Calculated properties

| Compound | Functional | Interface energy [J/m²] |
|---|---|---|
| ScRh3–O-terminated diamond (100) interface | DFT (r2SCAN) | -3.62 |